DFT results

- indium monoarsenide (Pa-3), (001) surface, film 3.7 angstroms in thickness: PBE electron affinity 3.6 eV [lab value: InAs (F-43m): electron affinity 4.9 eV (300 K)]